Simulation summary

| formula | case | method | remark | log10 of net reaction events per site per second at 150 °C, disregarding competing reactions | log10 of net reaction events per site per second at 250 °C, disregarding competing reactions | log10 of net reaction events per site per second at 350 °C, disregarding competing reactions |
|---|---|---|---|---|---|---|
| amorphous HfO2 surface with an OH density of 6.7 nm⁻² | reaction HfCl4 → HfCl3* + Cl* at a full inhibitor layer of benzoic acid (bound by PhCOOH + OH* → C7H5O2* + H2O; 5.0 per nm²), 1.19 nm² supercell, gas pressure 10 Pa | transition-state theory on r2SCAN+rVV10 | not checked against measurements; a higher saddle may lie on the way; one patch of a glass that a learned potential made; the product can fall back, so it assumes a further step that takes 1 s; with estimated vibrations | -36.8 | -32.3 | -29.3 |